Computed values

Formula & Space group & Case & Method & Remark & Result \\
\hline
4H-silicon carbide & - & Cl_C-Fᵢ pair, hexagonal C site, spin moment 0 μB in charge state 0 and 1 μB in charge state -1, metastable in charge state 0 & DD-r2SCAN & a lower electronic state was found; such values missed their lab check & vertical absorption energy for exciting an electron from the defect at charge -1 to the conduction band 1.13 eV; vertical emission energy for radiative hole capture at charge state -1 2.37 eV \\
monoclinic hafnia & P2₁/c, No. 14 & N_O-V_O pair, first O site 3-coordinate by Hf, mean 2.08 Å, second O site 3-coordinate by Hf, mean 2.08 Å, spin-only moments 0 μB (charge +3) and 1 μB (charge +2), charge +3 in a higher-lying local minimum & DFT-r2SCAN & one charge is never the lowest (negative U); the host also self-traps holes; such energies were too low in their lab check & vertical absorption energy for exciting a valence band electron to the defect at charge +3 3.99 eV \\
A-lanthana & - & Ge_La defect, spin state with total moment 0 μB for defect charge +1 and 1 μB for defect charge 0 & DFT-HSE06 & one charge is never the lowest (negative U); such energies were too low in their lab check & vertical absorption energy for exciting an electron from the defect at charge 0 to the conduction band 3.22 eV \\
rutile (titania) & - & Mo_Ti defect, spin state with total moment 1 μB for defect charge +1 and 2 μB for defect charge 0 & DFT-HSE06 & depends on the cell's size; such energies were too low in their lab check & vertical absorption energy for exciting an electron from the defect at charge 0 to the conduction band 1.79 eV \\
α-quartz SiO2 & P3221 & B on Si's site next to P on Si's site, net spin 1 μB at charge -1 and 0 μB at charge -2, in a metastable form at charge -1 & HISS & one charge is never the lowest (negative U); the pair isn't bound at some charges; such values missed their lab check & vertical absorption energy for exciting an electron from the defect at charge -2 to the conduction band 5.52 eV; vertical emission energy for radiative hole capture at charge state -2 3.45 eV \\
monoclinic zirconium dioxide & - & Fe_Zr defect, spin state with total moment 5 μB for defect charge +1 and 4 μB for defect charge 0 & DD-r2SCAN & the spin is unsure; a lower electronic state was found; the host also self-traps holes; such values missed their lab check & vertical absorption energy for exciting a valence band electron to the defect at charge +1 2.54 eV \\
monoclinic gallium(III) oxide & - & Ca_Ga defect, Ga site, CN = 6 (O), d_avg = 2.00 Å, M = 2 μB (q = +1), 1 μB (q = 0), metastable at q = 0 & HISS & the host also self-traps holes; such values missed their lab check & vertical absorption energy for exciting a valence band electron to the defect at charge +1 2.56 eV \\
GaN (gallium(III) nitride) & - & Ge_Ga-V_N pair, spin state with total moment 1 μB for defect charge +1 and 0 μB for defect charge 0 & DFT-r2SCAN & such energies were too low in their lab check & vertical absorption energy for exciting an electron from the defect at charge 0 to the conduction band 1.01 eV; vertical emission energy for radiative hole capture at charge state 0 1.36 eV \\
HfZrO₄ (HZO) & Pc, No. 7 & S_O defect, 1Hf+2Zr-coordinated O site (mean 2.11 Å), net spin polarization 0 μB in the 0 charge state and 1 μB in the -1 charge state, 0 state taken in its metastable configuration & DFT-HSE06 & such energies were too low in their lab check & vertical absorption energy for exciting an electron from the defect at charge -1 to the conduction band 1.21 eV \\
wurtzite AlN & P63mc & Sb on N's site, net spin 0 μB at charge 0 and 1 μB at charge -1 & DFT-HSE06 & such energies were too low in their lab check & vertical absorption energy for exciting an electron from the defect at charge -1 to the conduction band 1.34 eV; vertical emission energy for radiative hole capture at charge state -1 4.25 eV \\
Si (silicon) & - & C_Si-Crᵢ pair, spin-polarized, total moment 5 μB at charge state +1 and 4 μB at charge state 0, not the lowest-energy structure but a metastable one at charge state +1 & HISS & the pair isn't bound at some charges; a lower electronic state isn't ruled out; such values missed their lab check & vertical absorption energy for exciting an electron from the defect at charge 0 to the conduction band 1.26 eV; vertical emission energy for radiative hole capture at charge state 0 0.17 eV \\